DFT results

gaseous CHCl2I, name: dichloroiodomethane by ωB97M-V//ωB97X-D3(BJ) (remark: not checked against measurements; spin-contaminated; not a one-electron transition, so may not be a spectrum's first strong band) → anion VDE (anion is a weakly bound complex of fragments) 3.36 eV
O vacancy in amorphous In–Zn–O with a cation ratio In:Zn of 5:1, model 7 (174 atoms/cell) by HISS (remark: a learned potential made the glass; not checked against measurements; the highest saddle's energy is only estimated; corrected for the glass's own relaxation) → migration energy for long-range transport measured from the global-minimum site, charge state +2 0.86 eV
the reaction Ru(MeCp)2(g) + 17/2 CH3OH(g) → Ru(s) + 17/2 CO(g) + 12 CH4(g) by CCSD(T) with measured sublimation enthalpies → heat of reaction at 298 K (ΔH) -2.96 eV
substitutional N at the O site in amorphous InGaZnO4, O site originally coordinated by three In (2.06, 2.21, 2.24 Å) and one Zn (2.16 Å) by DD-PBE0 (remark: a learned potential made the glass; not checked against measurements, and a related check on crystals missed; a single hole may be bound too weakly; one site in one model) → donor ionization energy (+/0) 2.02 eV, (+/0) thermodynamic transition level above the valence band edge 1.49 eV
methylated amorphous SiO2 (a model of SiOCH), with 2.8 Si-CH3 and 1.4 OH per nm², inhibitor layer of butylphosphonic acid (bound by BuPO3H2 + OH* → PC4H10O3* + H2O), 1.45 nm² cell by r²SCAN+rVV10 (remark: this method missed its lab check on layers' densities and losses; another form might fill its gaps; one patch of a glass that a learned potential made; the slab may have a lower form) → saturation uptake per unit area, until sites run out or further molecules gain over 0.6 eV less than the first 0.7 molecules per nm²
amorphous mixed oxide of indium, gallium and zinc in the atomic proportions 5:1:3, O atom (bonded to 3 In; 3.08 Å from the defect) at an O vacancy holding one H (charge +1; as H on metal; the missing O was bonded to 3 In and 1 Zn; nearest metals In at 2.0 Å, In at 2.2 Å, Zn at 2.2 Å, In at 2.7 Å and In at 3.5 Å) by r²SCAN (remark: such values missed their lab check; a learned potential made the glass; the sign means little, as η is near 1) → ¹⁷O quadrupolar coupling constant C_Q -2.74 MHz, asymmetry parameter of the nuclear quadrupole interaction 0.91
Ir(211): cyclo[CH2CH2CH2CH2CH2CH2]* → cyclo[CH2CH2CH2CH2CH2CH]* + H* by harmonic transition-state theory on RPBE//rev-vdW-DF2 → base-10 logarithm of the per-site reverse rate constant in s⁻¹ at 300 °C and unit coverages 5.0, log10 of the reactive sticking coefficient at 300 °C -7.6
aqueous-phase scission of the zirconium–oxygen bond in ZrF3-OZr(OH)3 (a molecular model for ZrO2) by the OH⁻ ion, 3 additional explicit water molecules, 1 M etchant, hydrolysis by LC-ωPBE-D3(BJ)/SMD//B3LYP-D4 (remark: this method missed its lab check; the metal has fewer neighbors than in many solids, so may react far more easily than its film; the metal may hold too few waters; ωB97M-V's barriers on metals are below measured ones; forms with a further bridge, which can be much lower, were left out) → effective activation Gibbs energy at 25 °C (maximum rise above the lowest preceding minimum, reactants included) 59.8 kJ mol⁻¹, log10 of the reaction rate per bond in 1/s from the Eyring equation at 25 °C with 1 M etchant 2.3
gas-phase reaction [Zn(OSiMe3)2]2 → 2 Zn(OSiMe3)2 by r²SCAN-D4//PBE0-D3(BJ) (remark: not checked against measurements) → ΔH_diss at 298 K 161.9 kJ mol⁻¹
the gas-phase dissociative ionization e⁻ + RuCl(NH2) → RuCl + NH2⁺ + 2 e⁻ by B2GP-PLYP-D3(BJ)//ωB97X-D3(BJ) (remark: not checked against measurements) → 0 K thermochemical limit for the reaction 14.13 eV
AlHI on Al-terminated θ-CuAl2(001) by rev-vdW-DF2 → minimum bond length from adsorbed-species aluminum to surface copper 2.57 Å, d_min(Al_ads-Al_surf) 2.61 Å, minimum bond length from adsorbed-species hydrogen to surface aluminum 1.75 Å, minimum bond length from adsorbed-species iodine to surface aluminum 2.82 Å, internal Al-H bond length of the adsorbate 1.78 Å, internal Al-I bond length of the adsorbate 2.77 Å
ruthenium monoaluminide (No. 221), free-standing 0.63 nm thick (110) film, slab of 3 atomic layers, ordered O adlayer (7.9 atoms/nm²) on the top surface by RPBE on rescaled r²SCAN geometries (remark: not checked against measurements) → adsorption energy per O atom relative to ½ O2 (negative = bound, no ZPE) -2.80 eV